With HSEsol, we obtain for AuZnSCl in Pmc2_1, no. 26 (remark: without LO-TO splitting) a highest-frequency Γ mode without LO–TO splitting of 396 cm^-1.
With r2SCAN+U, we obtain for W2Ta2O11 in C2/m, no. 12 (remark: without LO-TO splitting) a highest-frequency Γ mode without LO–TO splitting of 1000 cm^-1.